Within r2SCAN, from the Fermi surface, L12 FeNi3 is found to have a ⟨ωp⟩ of 6.97 eV.

Pd3Hg [#139] was studied in isotropic Eliashberg theory in r2SCAN, where its isotropic Eliashberg Tc (r2SCAN) equals 0.0 K.

Within r2SCAN, initial state alone, CeNi2 [#139] (element: Ni) is found to have a site-averaged Ni 2p3/2 BE (initial-state approximation) of 852.67 eV and a maximum Ni 2p3/2 BE difference between sites (initial-state estimate) of 0.27 eV.

Ag(NH3)Br [#11] was studied in r2SCAN, where its optical permittivity ε_opt equals 3.55.

ScTeCl [#63] was studied in r2SCAN, where its optical permittivity ε_opt equals 7.23.

Within HSE06, BaI4 [#14] is found to have a calculated VBM–CBM gap of 2.20 eV.

CuTlGa3 [P4/nmm] was studied in isotropic Eliashberg theory in r2SCAN, where its Tc (isotropic Migdal–Eliashberg) equals 4.5 K.

Within r2SCAN+rVV10, RbHI2 [I4/mcm] is found to have a G-modulus of 5.9 GPa and a Young modulus of 15.2 GPa.

Within r2SCAN+rVV10, Pt3ZnAl5 [#119] is found to have a hyperbolic window width ΔE of 0.00 eV, a CIELAB chroma C*ab of 15, a lightness L* of 93, an a* value of -4, a CIE 1976 colour parameter b* of 14 and a minimum plasma energy over polarizations of 6.70 eV.

Cu2O2S [#82] was studied in r2SCAN, where its volume per atom equals 14.4 Å³ per atom.

Within r2SCAN, BaAl2Ge2O8 [#148] (temperature: 300) is found to have a largest eigenvalue of κ_lat (r2SCAN, phonon BTE, T = 300 K) of 4.96 W m⁻¹ K⁻¹, a lattice contribution to the thermal conductivity at 300 K (directional average, single isotope per element, r2SCAN + BTE) of 3.91 W m⁻¹ K⁻¹, a 4-phonon to total scattering rate ratio for heat-carrying modes (phonon BTE, r2SCAN, 300 K) of 11 % and a mean free path above which phonons carry half of the heat at 300 K (Boltzmann transport, r²SCAN) of 6.9 nm.

Rb3CuSi4 [Pmmn] was studied in r2SCAN+rVV10, where its Cu EFG Vzz equals -8.67 10²¹ V/m², its EFG asymmetry parameter η at Cu equals 0.14, its nuclear quadrupole resonance (NQR) frequency of copper-63 equals 23.13 MHz and its ⁶³Cu nuclear quadrupole coupling constant (NQCC) equals 46.10 MHz.